DFT results

crystal, space group, system, theory, remark, result
tetragonal PtIr3, No. 123, -, r²SCAN, -, calculated density 22.13 g/cc; avg. NN distance rNN 2.700 Å; cell parameter a 2.730 Å; unit cell dimension c 7.771 Å; average Pt-site bond length (12 nearest neighbors) 2.769 Å
orthorhombic caesium tantalate, No. 65, -, HSE06, -, calculated density 8.127 g/cc; avg. NN distance rNN 2.182 Å; cell parameter a 6.167 Å; b-axis lattice constant 12.01 Å; unit cell dimension c 3.992 Å; average Cs-site bond length (12 nearest neighbors) 3.023 Å
tetragonal Ir2Zr2La, No. 139, -, r²SCAN, -, calculated density 10.27 g/cc; avg. NN distance rNN 2.821 Å; cell parameter a 4.566 Å; unit cell dimension c 10.96 Å; average Zr-site bond length (4 nearest neighbors) 2.694 Å
tetragonal Au2NiSi, No. 119, -, PBEsol, -, calculated density 13.86 g/cc; avg. NN distance rNN 2.663 Å; cell parameter a 3.766 Å; unit cell dimension c 8.119 Å; average Au-site bond length (12 nearest neighbors) 2.734 Å
trigonal V4Mg2CN, No. 164, -, r²SCAN, -, calculated density 4.450 g/cc; avg. NN distance rNN 2.232 Å; cell parameter a 2.932 Å; unit cell dimension c 13.96 Å; average V-site bond length (3 nearest neighbors) 1.999 Å
ScTiAl4, F-43m, -, r²SCAN, -, calculated density 3.291 g/cc; avg. NN distance rNN 2.763 Å; cell parameter a 7.400 Å; average Ti-site bond length (16 nearest neighbors) 3.102 Å
TiMo2Zr6N3, C2/m, -, r²SCAN, -, calculated density 6.833 g/cc; avg. NN distance rNN 2.124 Å; cell parameter a 5.242 Å; b-axis lattice constant 10.07 Å; unit cell dimension c 7.725 Å; conventional-cell β 98.71 °
hexagonal Ru3ScB2, No. 191, -, r²SCAN, -, calculated density 8.156 g/cc; avg. NN distance rNN 2.291 Å; cell parameter a 5.409 Å; unit cell dimension c 2.972 Å; average Sc-site bond length (20 nearest neighbors) 3.085 Å
rhombohedral Mo4Ta, No. 166, -, r²SCAN, -, calculated density 11.69 g/cc; avg. NN distance rNN 2.730 Å; cell parameter a 4.494 Å; unit cell dimension c 13.76 Å; average Ta-site bond length (8 nearest neighbors) 2.765 Å
monoclinic Zn4Au4Y2CaSr, No. 12, -, PBEsol, -, calculated density 8.695 g/cc; avg. NN distance rNN 2.772 Å; cell parameter a 16.71 Å; b-axis lattice constant 4.502 Å; unit cell dimension c 7.758 Å; conventional-cell β 117.5 °
Al2PSb, R3m, -, r²SCAN, -, calculated density 3.465 g/cc; avg. NN distance rNN 2.468 Å; cell parameter a 4.115 Å; unit cell dimension c 40.52 Å; average Al-site bond length (4 nearest neighbors) 2.528 Å
tetragonal Pt2CoMn5, No. 139, -, PBEsol, doubtful, calculated density 12.62 g/cc; avg. NN distance rNN 2.552 Å; cell parameter a 5.105 Å; unit cell dimension c 7.310 Å; mean separation ⟨d⟩ between cobalt and its 12 closest neighbors 2.563 Å; mean separation ⟨d⟩ between manganese and its 12 closest neighbors 2.563 Å
tetragonal Ga3AgAs2Te2, No. 115, -, HSE06, -, calculated density 5.614 g/cc; avg. NN distance rNN 2.559 Å; cell parameter a 4.145 Å; unit cell dimension c 12.43 Å; average Ag-site bond length (4 nearest neighbors) 2.776 Å
trigonal ZnHg2Be3Se6, No. 156, -, r²SCAN, -, calculated density 6.126 g/cc; avg. NN distance rNN 2.346 Å; cell parameter a 3.896 Å; unit cell dimension c 19.95 Å; average distance from the Se site to the atoms in its nearest-neighbour shell 2.410 Å
trigonal Re3WS6Te2, No. 156, -, r²SCAN+rVV10, -, calculated density 8.306 g/cc; avg. NN distance rNN 2.447 Å; cell parameter a 3.285 Å; unit cell dimension c 25.46 Å; average Re-site bond length (6 nearest neighbors) 2.449 Å
orthorhombic TiHf2GeO8, No. 35, -, r²SCAN, -, calculated density 7.489 g/cc; avg. NN distance rNN 1.951 Å; cell parameter a 6.603 Å; b-axis lattice constant 6.608 Å; unit cell dimension c 6.154 Å; average Ti-site bond length (6 nearest neighbors) 1.973 Å
rhombohedral ordered Sr0.5Ca0.5Te, No. 166, -, r²SCAN, -, calculated density 4.525 g/cc; avg. NN distance rNN 3.249 Å; cell parameter a 4.630 Å; unit cell dimension c 22.70 Å; shortest interatomic distance involving Ca 3.221 Å
tetragonal Ca2SrNAs, No. 123, -, HSE06, -, calculated density 3.688 g/cc; avg. NN distance rNN 2.615 Å; cell parameter a 4.776 Å; unit cell dimension c 5.068 Å; average As-site bond length (12 nearest neighbors) 3.447 Å
trigonal SnNb2S6, No. 164, -, r²SCAN+rVV10, -, calculated density 4.433 g/cc; avg. NN distance rNN 2.506 Å; cell parameter a 3.479 Å; unit cell dimension c 17.76 Å; average Nb-site bond length (6 nearest neighbors) 2.496 Å
tetragonal Pb2Co, No. 140, -, PBEsol, -, calculated density 13.01 g/cc; avg. NN distance rNN 2.814 Å; cell parameter a 6.556 Å; unit cell dimension c 5.624 Å; average Pb-site bond length (15 nearest neighbors) 3.257 Å
orthorhombic In3CsBr4, No. 65, -, r²SCAN, -, calculated density 4.189 g/cc; avg. NN distance rNN 3.350 Å; cell parameter a 9.618 Å; b-axis lattice constant 13.62 Å; unit cell dimension c 4.825 Å; average Cs-site bond length (6 nearest neighbors) 3.518 Å
TaMo5Ir2, P-4m2, -, r²SCAN, -, calculated density 13.90 g/cc; avg. NN distance rNN 2.563 Å; cell parameter a 4.985 Å; unit cell dimension c 5.022 Å; average Ta-site bond length (14 nearest neighbors) 2.905 Å
rhombohedral Cs4NaNBr2, No. 166, -, r²SCAN, -, calculated density 3.954 g/cc; avg. NN distance rNN 3.196 Å; cell parameter a 5.295 Å; unit cell dimension c 37.79 Å; average distance from the Cs site to the atoms in its nearest-neighbour shell 3.336 Å
rhombohedral Rh3CoO8, No. 166, -, r²SCAN+D3(BJ), -, calculated density 6.209 g/cc; avg. NN distance rNN 1.918 Å; cell parameter a 5.960 Å; unit cell dimension c 12.93 Å; mean separation ⟨d⟩ between cobalt and its 6 closest neighbors 1.880 Å; mean separation ⟨d⟩ between rhodium and its 6 closest neighbors 1.980 Å
monoclinic In6Te5S, No. 8, -, r²SCAN+D3(BJ), -, calculated density 5.429 g/cc; avg. NN distance rNN 2.731 Å; cell parameter a 7.357 Å; b-axis lattice constant 12.74 Å; unit cell dimension c 9.206 Å; conventional-cell β 105.5 °
Pb2ZnSSe2, Imm2, -, r²SCAN, -, calculated density 6.688 g/cc; avg. NN distance rNN 2.538 Å; cell parameter a 4.158 Å; b-axis lattice constant 16.92 Å; unit cell dimension c 4.729 Å; average Pb-site bond length (4 nearest neighbors) 2.987 Å
rhombohedral ordered Al0.5Ga0.5Sb, No. 160, superlattice with 4/4 periodicity, r²SCAN, -, calculated density 4.844 g/cc; avg. NN distance rNN 2.662 Å; cell parameter a 4.354 Å; unit cell dimension c 85.26 Å; mean separation ⟨d⟩ between gallium and its 4 closest neighbors 2.661 Å; mean separation ⟨d⟩ between aluminum and its 4 closest neighbors 2.670 Å
tetragonal Li2NaRbSe2, No. 99, -, PBEsol, -, calculated density 3.208 g/cc; avg. NN distance rNN 2.783 Å; cell parameter a 4.317 Å; unit cell dimension c 7.782 Å; average Se-site bond length (4 nearest neighbors) 2.607 Å
trigonal PbRaSeO6, No. 149, -, r²SCAN, -, calculated density 6.911 g/cc; avg. NN distance rNN 1.964 Å; cell parameter a 5.360 Å; unit cell dimension c 5.873 Å; average Se-site bond length (6 nearest neighbors) 1.819 Å
orthorhombic MoBiSr4H4, No. 65, -, r²SCAN, -, calculated density 4.677 g/cc; avg. NN distance rNN 2.677 Å; cell parameter a 5.722 Å; b-axis lattice constant 14.30 Å; unit cell dimension c 5.721 Å; mean separation ⟨d⟩ between bismuth and its 20 closest neighbors 3.896 Å
CaAlGaPo4, I222, -, HSE06, -, calculated density 6.775 g/cc; avg. NN distance rNN 2.842 Å; cell parameter a 6.865 Å; b-axis lattice constant 8.310 Å; unit cell dimension c 8.358 Å; average Ca-site bond length (8 nearest neighbors) 3.506 Å
rhombohedral InTl2CsCl6, No. 146, -, HSE06, -, calculated density 3.966 g/cc; avg. NN distance rNN 2.754 Å; cell parameter a 7.909 Å; unit cell dimension c 20.16 Å; average Tl-site bond length (6 nearest neighbors) 3.279 Å